Compound, Symmetry, System, Functional, Remark, Result
single H adatom on 1L-MoTe2, -, -, GGA-PBEsol, not checked against measurements; the program warned about an electronic state, "E_ads (vs. isolated atom, negative = bound) -1.641 eV"
amorphous In-Zn oxide (In:Zn = 1:3), -, "O atom (of a hydroxyl; neighbours Zn at 2.01 Å (which has 4 O), Zn at 2.01 Å (5 O), Zn at 2.04 Å (4 O); H at 0.971 Å; 0.97 Å from the defect) at interstitial H (charge +1; as a hydroxyl; nearest metals Zn at 2.2 Å, Zn at 2.3 Å, Zn at 2.5 Å, Zn at 2.7 Å and Zn at 2.7 Å)", r2SCAN meta-GGA, "not checked against measurements; a learned potential made the glass; without the cell's charged background, about 0.2 eV higher per unit of positive charge; with the core hole its sign may differ", initial-state O 1s core-level binding energy shift relative to the O average in the defect-free film 0.90 eV; initial-state O 1s core-level binding energy shift relative to the same atom in the defect-free structure 1.27 eV
"first transition state in the aqueous oxidation of the Si-Si bond of Si(OH)2-Si on an edge of a ten-atom cage cut from silicon and capped with H, as on a (100) face (a cluster model of silicon) by H2O2 with HF", -, "3 further explicit waters, etchant at 1 mol/L, its parts already together, multistep oxidation; at this point: Si-O forms and H transfer", B3LYP-D4/C-PCM, -, interatomic distance r(Si-Si) for the bond to the departing group 2.366 angstrom; unsigned wavenumber of the imaginary mode 571 cm-1; forming Si–O bond distance 2.007 angstrom; forming bond–leaving group bond angle 85 °
H transport along the Σ9 (114) symmetric [1-10]-tilt grain boundary in face-centered cubic Ir, -, -, RPBE, the same calculation in r2SCAN missed its lab check, E_segr vs the solute in its ground-state site in bulk Ir (<0 = bound) -0.70 eV
fully passivated Ge(100)-2×1 with one OH on each dimer atom along one side of the row and one H on each along the other, -, "band of the Hf-N stretch of N bonded to two C and Hf (mixed with the rock of CH3 bonded to C; the highest in wavenumber of 3 such; one mode per cell) at the reacting site after the step O-H* + Hf(NEtMe)4 → O-Hf(NEtMe)3* + HNEtMe, 1.3 nm² supercell", GGA-PBEsol, the product may have lower forms, harmonic vibrational wavenumber ν̃ 560 cm-1
wurtzite GaN, P63mc, "Sc on Ga's site next to a vacancy of N, charge +2, spin 1/2, about Cs symmetry, nucleus: Ga with 4 N at 1.92 to 2.00 Å, 6.04 Å from the atom with the most spin, mean of 2 alike", PBEsol on HSE06 geometries, "rough, as it's sensitive to the k-mesh; the isotropic part lacks core polarization", A_iso(⁶⁹Ga) 19.5 MHz; dipolar hyperfine coupling T(⁶⁹Ga) (A∥ = A_iso + 2T) 1.56 MHz
"loss of the CF3C(O)CC(CF3)O ligand from adsorbed Rh(CF3C(O)CC(CF3)O)(CO)2, giving Rh(CO)2* + CF3C(O)CC(CF3)O*, on Rh(111)", -, -, harmonic transition-state theory on r2SCAN+rVV10//rev-vdW-DF2, "the same calculation in rev-vdW-DF2 missed its lab check on barriers; the saddle has no imaginary mode on a rigid slab; the barrier may be far too high, as the path may not begin at the reactant's lowest pose; the slab's lower magnetic state isn't used", decadic logarithm of the forward rate coefficient in s⁻¹ at 200 °C 8.5; decadic logarithm of the forward rate coefficient in s⁻¹ at 300 °C 9.3; decadic logarithm of the forward rate coefficient in s⁻¹ at 400 °C 9.8
aqueous-phase Si–N bond cleavage of Si(OSiH3)3–NHSiH3 (silicon oxynitride cluster) by F⁻ in the presence of NH4⁺, -, "with 3 extra water molecules treated explicitly, 1 mol L⁻¹ preassembled etchant, via an associative pathway", PBE0-D3(BJ)/SMD//B3LYP-D4, this method missed its lab check, "product-complex free energy at 25 °C, referenced to the free reactants 6.2 kJ/mol"
N on Si's site near the interface of pseudomorphic Si0.75Ge0.25 on Si(001), -, "7.2 Å into the Si from interface 1, at a site bonded to 4 Si", TASK, one site in one model; the same calculation in HSE06 missed its lab check, 0/-1 CTL relative to the Si0.75Ge0.25 VBM 0.53 eV
CH3 adsorbed on Si-terminated tetragonal WSi2(112) precovered with 9.6 CO per nm², -, 1.24 nm² cell, rev-vdW-DF2, the surface itself rearranges; the layer rearranges into a lower form than its reference; the layer has a lower arrangement that the search missed; the search may have missed a lower arrangement of the layer; may include a further rebuilding of the surface; the layer is metastable, "d(C_ads–Si_surf), shortest 1.89 angstrom; C–H bond length in the adsorbate 1.10 angstrom"
monoclinic ZrO2, P21/c, "Cl on O's site next to interstitial O, charge -2, spin 1/2, on the O site with 3 Zr at a mean 2.09 Å, about C1 symmetry, nucleus: O with 4 Zr at 2.12 to 2.28 Å, 2.12 Å from the atom with the most spin", DD-PBE0 on HSE06 geometries, -, isotropic part of the ¹⁷O hyperfine tensor 1.15 MHz; anisotropic ¹⁷O hyperfine coupling constant b (A∥ = a + 2b) -6.20 MHz; electric quadrupole interaction constant eQV_zz/h of O-17 -0.41 MHz; ∫(ρ↑ − ρ↓) dV over the atom's Voronoi cell 0.065 electrons
protolytic elimination of HCl from WO(NH2)Cl3 + NH3 to form WO(NH2)2Cl2 in the gas phase, -, -, PW6B95-D3(BJ) on a saddle from the learned potential OrbMol-v2, not checked against measurements; DFT didn't confirm this saddle, singlet TS electronic energy with respect to the isolated reactants 15.5 kJ/mol
"P42/nmc-phase Hf0.25Zr0.75O2 whose cation sites are 6.25% Y and whose O sites are 1.56% vacant, the vacancies compensating the dopant", -, "0 GPa, Zr23Hf7Y2O63 quasirandom supercell, single configuration", DFT-LDA, the same calculation in r2SCAN+rVV10 missed its lab check, "orientationally averaged static dielectric constant, clamped cell 37.5; smallest principal value of ε_r^S (static) 23.2; intermediate principal low-frequency dielectric constant at constant strain, ionic plus electronic 42.5; highest principal component of the static clamped-strain permittivity 46.9"
bilayer of BiTeCl (Te-Bi-Cl from the bottom) midway between AbC AcB and AbC BaC stacking, -, "sites labeled bottom to top, uppercase for anions and lowercase for cations", rev-vdW-DF2, not checked against measurements; sensitive to the choice of valence shells, stacking energy ΔE_stack relative to the AbC AcB registry 18.15 meV per unit cell; vdW gap d_vdW (atomic plane to atomic plane) 3.151 angstrom
clean RuAl(110) surface with an adsorbed Fe_6 cluster, -, lowest-energy 3D or upright configuration, GGA-PBEsol, its magnetic state differs between methods, shortest intracluster Fe–Fe distance 2.18 angstrom; shortest distance to a surface Ru atom 2.33 angstrom; cluster charge by Bader (QTAIM) partitioning -0.13 e; sum of the Hirshfeld spin moments of the cluster atoms 10.9 μ_B; cluster/support interaction energy with the isolated cluster kept at its adsorbed geometry (positive for attraction) 13.34 eV
the aqueous oxidation of the Si-Sb bond of Si(OH)3-SbH2 (a cluster model of antimony-doped silicon) by H2O2, -, "3 further explicit waters, etchant at 1 mol/L, multistep oxidation", r2SCAN-D4/SMD//B3LYP-D4, this method missed its lab check, "relative Gibbs energy of the pre-reactive complex (25 °C, separated reactants as zero) 11.1 kJ/mol; relative Gibbs energy of the intermediate adduct (25 °C, separated reactants taken as zero) 53.0 kJ/mol; G(TS2) − G(separated reactants) at 25 °C (TS2: Sb–O formation, Si–Sb and O–O cleavage, H transfer) 50.3 kJ/mol; product-complex free energy at 25 °C, referenced to the free reactants -420.1 kJ/mol"
"Si(100)-(2×1), with one H on each dimer atom", -, "one impact of a neutral 50 eV Ar atom, incident along the normal, on a line that passes 0.35 Å from H 1.4 Å above the top and 0.28 Å from Si at the top, slab at 0 K", r2SCAN molecular dynamics, "not checked against measurements; one trajectory, not a mean", kinetic energy E_k of Ar after scattering from the surface 1.68 eV; retained energy fraction of reflected Ar 3.4 %; kinetic energy of the H ejected from the front 3.13 eV; exit angle of the H ejected from the front (from the normal) 49 degrees; exit angle of the scattered Ar from the surface normal 31 °; change in flight direction of the Ar projectile on reflection 149 °
lone Hf adatom at a square-microfaceted A step on Pt(111), -, -, transition-state theory on RPBE with PBEsol's prefactor, "the same calculation in r2SCAN+rVV10 missed its lab check on barriers; the adatom is metastable, as it's lower once it enters or rearranges the surface", step-down hop rate per path at 25 °C 8.1e-06 s⁻¹; step-down hop rate per path at 100 °C 0.025 s⁻¹; step-down hop rate per path at 250 °C 250 s⁻¹; step-down hop rate per path at 400 °C 40000 s⁻¹
"Sb-substituted 2H-MoTe2 (P63/mmc, 6.25% of the Te sublattice, 1.6×10²¹ dopants/cm³)", -, "bulk layered compound, periodic impurities in the neutral charge state, lattice vectors from r2SCAN+rVV10 before doping, SOC off", r2SCAN on r2SCAN+rVV10 geometries, not checked against measurements; its carriers are neither clearly free nor bound; the valence band edge is ill-defined, "computed VBM-referenced mean energy of the in-gap impurity band (IB) 0.05 eV; computed bottom of the impurity band in the band gap, measured from the valence band maximum -0.18 eV; computed top of the impurity band in the band gap, measured from the valence band maximum 0.30 eV; electron filling of the in-gap dopant band 51 %; Sb character of the in-gap impurity band 13 %; contribution from the neighbours of Sb to the impurity band in the band gap 38 %"
the gas-phase ligand exchange Ru(Me-amd)2(CO)2 + BCl3 → Ru(Me-amd)Cl(CO)2 + BCl2N(C(CH3)(NCH3))(CH3), -, "Me-amd: N,N'-dimethylacetamidinate", r2SCAN-D4//ωB97X-D3(BJ), not checked against measurements, singlet TS enthalpy at 298 K with respect to the isolated reactants (step 2 of 2) -25.2 kJ/mol
Si–Si bond of the Si cluster SiF3–SiH3 oxidized by aqueous H2O2 in the presence of F⁻, -, "3 more explicit waters, c(etchant) = 1 mol/L, etchant preassembled, oxidation in multiple steps", PBE0-D3(BJ)/SMD//B3LYP-D4, "this method missed its lab check; no saddle was found, so a constrained structure stands in for it", Gibbs free energy change at 25 °C from the separated reactants to transition state 1 (Si-F bond-forming step) 27.8 kJ/mol
silver impurity at the (11-22)[1-100] symmetric tilt boundary in hexagonal close-packed ruthenium, -, "solute on the Ru site 2.3 Å away from the interface plane, boundary area of 0.95 nm² per solute atom", r2SCAN meta-GGA, this method missed its lab check, energy of the segregated solute minus that of the solute on a substitutional site in bulk Ru -0.16 eV
crystalline CuCl2, C2/m, etch reaction CuCl2(s) + Hdmae(g) → CuCl(dmae)(g) + HCl(g) (dmae = 2-dimethylaminoethoxide), RPBE//r2SCAN+rVV10, only r2SCAN+rVV10 has a lab check's verdict, overall reaction energy per atom removed 0.67 eV
"initially bare tetragonal SrTiO3(001), TiO2-ended, after adsorbing 5.0 HF per nm²", -, "removal of one surface atom as SrF2(g), 1.21 nm² cell", rev-vdW-DF2//r2SCAN+rVV10, "not checked against measurements; a rebuilt layer, which a real surface needn't reach; an upper bound", "minimum removal energy over the sites sampled, any ligands coming from the surface 5.09 eV"